| crystal | space group | system | method | remark | workfunction [eV] |
|---|---|---|---|---|---|
| LaPt4CuGa2 | R-3m, #166 | (11-20)-oriented surface, 8.5 Å film | r2SCAN+SOC | - | 4.5 |
| La5Ag3 | P4/mmm, #123 | (110)-oriented surface, 10.6 Å film | DFT (PBEsol) | - | 3.0 |
| InPbClI2 | - | Te substitutional on I in a sheet, 8.33% Te | hybrid DFT (HSE06) | doubtful | 4.8 |
| BaRh4Sn6 | I-42m, #121 | (001)-oriented surface, 14.4 Å film | optB88-vdW | - | 4.2 |
| Sc2Se | Pnma, #62 | (100)-oriented surface, 3.6 Å film | DFT (PBEsol) | - | 3.5 |
| MgPt3 | Pm-3m, #221 | (111)-oriented surface, 11.3 Å film | DFT (r2SCAN) | - | 4.9 |
| InGaAl2N4 | C2/m, #12 | (010)-oriented surface, 4.5 Å film | DFT (PBEsol) | - | 4.6 |
| Pd7Au5 | C2/m, #12 | (100)-oriented surface, 19.2 Å film | r2SCAN+rVV10+SOC | - | 5.3 |